First-principles data

Calculations on an O vacancy with added F near the interface of Al2O3 on Al0.25Ga0.75N(0001) (Al$_{0.25}$Ga$_{0.75}$N(0001)/a-Al$_2$O$_3$, Ga face, interface 1, distance 0.8 Å into a-Al$_2$O$_3$) with r2SCAN meta-GGA (remark: one site in one model; not checked against measurements) yield a binding energy (positive if bound) relative to interstitial F 5.2 Å into the amorphous Al2O3 (Fermi level at the CBM of Al0.25Ga0.75N) of 0.02 eV.